First-principles data

Task: estimate the optB86b-vdW result for the (100) facet of AgBGeO4 (I-4, no. 82) (slab thickness = 12.1 Å).
Answer: ionization potential 5.49 eV